Calculated properties

Task: estimate the PBEsol result for Si: the Si(001) surface with 3 O and 1 H added, structure 530e81.
Answer: energy from the start -0.24 eV

Q: What does r2SCAN give for Al2O3: α-Al2O3 with 1 Cl and 1 N added, and 3 O removed, structure e13791?
A: The energy from the start is -0.19 eV.

Q: What does PBEsol give for HfO2: monoclinic HfO2 with 1 C and 2 N added, and 2 O removed, structure 5acec6?
A: The energy from the start is -3.41 eV.

Q: What does PBEsol give for SiO2: α-quartz with 1 N and 1 O added, in charge state −2, structure 560f75?
A: The energy from the start is -0.57 eV.

Q: What does PBEsol give for GaN: the GaN(10−10) surface with 1 Mg and 1 O added, structure 3e1dbb?
A: The energy from the start is -0.52 eV.

Q: What does PBEsol give for CdTe: CdTe with 1 In and 1 P added, and 1 Cd and 2 Te removed, in charge state −2, structure f2f9c9?
A: The energy from the start is -0.34 eV.

Q: What does PBEsol give for Cu: the Cu(111) surface with 2 Si and 2 H added, structure 0e8fc9?
A: The energy from the start is -1.40 eV.

Q: What does PBEsol give for ZrO2: monoclinic ZrO2 with 1 Nb added, and 2 O and 1 Zr removed, in charge state +2, structure fb6614?
A: The energy from the start is -0.21 eV.